gas-phase dissociative electron attachment e⁻ + Co(CO)(NO)(PMe3) → Co(CO)(NO)⁻ + PMe3 / B2GP-PLYP-D3(BJ)//ωB97X-D3(BJ) (remark: not checked against measurements) / thermodynamic threshold (T = 0 K) 0.45 eV
cubic Y2O3 in Ia-3, No. 206, Ca_Y-N_O complex, charge +1, spin 1/2, on the Y site with 6 O at a mean 2.28 Å, about C1 symmetry, nucleus: Ca with 5 O at 2.27 to 2.33 Å and 1 N at 2.36 Å, part of the defect, 2.36 Å from the atom with the most spin / r²SCAN on HSE06 geometries / quadrupole coupling constant e²qQ/h of ⁴³Ca -2.32 MHz / integrated spin magnetization in the atom's Voronoi volume 0.014 electrons
α-cristobalite SiO2(101) with 4.9 single silanols per nm², reaction O-Sb(OEt)2* → O-Sb(OH)(OEt)* + CH2=CH2 (alkene elimination; following O-H* + Sb(OEt)3 → O-Sb(OEt)2* + EtOH; the grafted Sb is bonded to one O of the surface), 1.63 nm² cell / HSE06-D3(BJ)//r²SCAN+rVV10 (remark: not checked against measurements) / barrier height 2.38 eV / E_a,rev (from adsorbed products) 1.51 eV
β-Si3N4(0001) with 6.0 NH2/nm² and 6.0 NH/nm², band of the Si-N stretch of NH2 bonded to Si (2 modes per cell) at the reacting site before the step N-H* + SiMe3Cl → N-SiMe2Cl* + CH4, 1.5 nm² cell / HSE06-D3(BJ) (remark: such values missed their lab check in r2SCAN+rVV10) / ω_harm (intensity-weighted mean) 850 cm-1
W2C in P-31m, No. 162, O hopping between interstitial positions / PBEsol on rescaled r²SCAN geometries (remark: not checked against measurements) / classical energy barrier to three-dimensional migration (no ZPE) 1.91 eV / E_m for 3D diffusion (incl. r2SCAN ZPE) 1.90 eV
Cl-substituted ZnTe (F-43m, 3.12% Cl occupancy on the Te site, 5.6×10²⁰ cm⁻³), periodic array of neutral dopants, at the undoped r2SCAN+rVV10 lattice, no spin-orbit coupling / HSE06 on r²SCAN geometries (remark: not checked against measurements; its carriers are neither clearly free nor bound) / conduction band velocity normalized to the undoped band's at the level one electron per dopant would reach (corrected for the dopant array's band folding) 1.02 / spectral weight of the unfolded conduction band at the level corresponding to one electron per dopant 90 % / Cl character of the conduction band at the Fermi level corresponding to one electron per dopant 3.0 % / fraction of the conduction band on the replaced host atom prior to doping, at the filling level for one electron per dopant 1.4 %
h-BN in P63/mmc, Be on B's site next to N on B's site, at the measured lattice, charge -1, atom: Be with 3 N at 1.54 to 1.56 Å, part of the defect / r²SCAN / Be Bader charge q (ground state) 1.66 e
amorphous Ga-Zn oxide (Ga:Zn = 5:1), O atom (bonded to 1 Ga and 2 Zn; 2.08 Å from the defect) at interstitial H (charge +1; as a hydroxyl; nearest metals Ga at 2.4 Å, Zn at 2.6 Å, Ga at 2.6 Å, Zn at 3.1 Å and Ga at 3.1 Å) / LAK on r²SCAN geometries (remark: such values missed their lab check; a learned potential made the glass; includes a lasting rearrangement of the glass) / ¹⁷O quadrupolar coupling constant C_Q 4.70 MHz